Simulation summary

Fe2 Ru4 Si3 Ti3 in Imm2, #44 / vdW-DF2 / atomic volume 13.6 A^3/atom
Bi1 Pd2 Te3 in P-3m1, #164, substitutional Mo impurity at the Bi site (MoBi), 1 out of 6 / HSE06 / density of electronic states g(E) within roughly 0.4 eV on either side of the Fermi level 0.403 states/eV per atom
Ge1 Sb2 Te4 in R3m, #160, substitutional Tl impurity at the Ge site (TlGe), 1 out of 4 / r2SCAN+rVV10 / substitution energy -0.15 eV
Cr1 Ga1 Mg1 S4 in Imma, #74, substitutional Sb impurity at the S site (SbS) (next to 1 Cr, 2 Ga and 1 Mg), 1 out of 16 / PBEsol (remark: doubtful) / substitution energy 2.79 eV
Ag1 F1 Pb1 Se1 in P4/nmm, #129, (100) face, 12.3 Å thick / PBEsol / surface energy γ 0.45 J m-2
Hf1 O8 Ti2 W1 in P-4m2, #115, substitutional Mo impurity at the W site (MoW), 1 out of 4 / HSE06 / density of electronic states g(E) within roughly 0.4 eV on either side of the Fermi level 0.111 states/eV per atom
Co1 Ni1 Si2 V2 in R-3m, #166 / PBEsol (remark: without LO-TO splitting) / highest-frequency Γ mode without LO–TO splitting 356 cm-1
Cr1 Cu2 Se4 in I-42m, #121, sheet, 1 layer thick / HLE17 / valence band maximum below the vacuum level 6.50 eV
double perovskite LiLa2ReO6, neutral O vacancy (VO) (site 2 of 3), calculated in a cell of 40 atoms / r2SCAN / mean outward relaxation of the nearest neighbours around the defect 0.054 angstrom / maximum change in position of a host atom 0.191 angstrom
Y2PtAl in P4/mmm, (110) surface, 12.5 Å film / LDA / density of electronic states g(E) within roughly 0.2 eV on either side of the Fermi level 0.658 states/eV per atom
ordered LaZn2Sn0.5Ge1.5 in P-4m2, #115, neutral B interstitial (B_i), calculated in a cell of 30 atoms / HSE06 / density of electronic states g(E) within roughly 0.4 eV on either side of the Fermi level 0.231 states/eV per atom
Mg2Cd2S3Se in Cmmm, neutral Se vacancy, 32-atom cell / PBEsol / density of electronic states g(E) within roughly 0.4 eV on either side of the Fermi level 0.023 states/eV per atom
Cu1 Ge1 Sr1 in P-6m2, #187 / r2SCAN+D3(BJ)+SOC / density of electronic states g(E) within roughly 0.2 eV on either side of the Fermi level 0.564 states/eV per atom / ⟨v_F⟩ 5.115 10⁵ m/s
Fe5 Si1 in P-3m1, #164 / MACE-MPA-0 (machine-learned potential) / G_VRH 86.07 GPa / Young's modulus E in the Hill approximation 224.4 GPa / second-order elastic constant C11 340.5 GPa / second-order elastic constant C12 139.3 GPa / second-order elastic constant C13 103.2 GPa / second-order elastic constant C33 343.9 GPa
CaZnAl in C2/m, Au substituting for Zn, 1 in 12 / BEEF-vdW (remark: doubtful: it includes the strain energy of another functional's geometry) / substitution energy -0.88 eV
Ca2Sc3Se6 in C2/m / AM05 (remark: doubtful: it includes the strain energy of another functional's geometry) / formation energy per atom -1.81 eV/atom
Cu1 Hf2 Na1 Se5 in P21/m, #11, substitutional Zn impurity at the Cu site (ZnCu), 1 out of 4 / optB88-vdW (remark: doubtful: it includes the strain energy of another functional's geometry) / substitution energy 0.23 eV
Al1 Fe1 Mn1 V1 in F-43m, #216, (110) face, 6.0 Å thick / PBEsol+DMFT / long-time d-shell moment in the paramagnet (maximum over sites) 2.947 μ_B / largest instantaneous d-shell moment m_inst 3.249 μ_B
In1 O1 Sc3 in R-3m, #166, substitutional S impurity at the O site (SO), 1 out of 7 / HISS / density of electronic states g(E) within roughly 0.4 eV on either side of the Fermi level 0.602 states/eV per atom
Y2FeC2 in C2/m / r2SCAN / net magnetization 0.32 μB/atom
B4 Ca2 Ni1 Rh4 in Fmmm, #69, substitutional Zr impurity at the Ca site (ZrCa), 1 out of 8 / r2SCAN / cell length a 5.464 angstrom / unit cell dimension b 9.235 angstrom / c-axis length 11.22 angstrom / mean dopant-site bond length (CN = 19) 2.997 angstrom / volume change per atom -1.218 %
Ba1 Cl1 N1 Sr1 in R3m, #160, (11-20) face, 15.7 Å thick / optB86b-vdW (remark: doubtful: it includes the strain energy of another functional's geometry) / surface energy γ 0.74 J m-2
NbAu4Ag in P4/mmm / MACE-MPA-0 (machine-learned potential) / G_VRH 31.73 GPa / Young's modulus E in the Hill approximation 87.91 GPa / second-order elastic constant C11 174.8 GPa / second-order elastic constant C12 99.18 GPa / second-order elastic constant C13 111.1 GPa / second-order elastic constant C33 157.4 GPa
Ag4 Al3 in Immm, #71, (100) face, 7.6 Å thick / v2-sregTM / WF 4.29 eV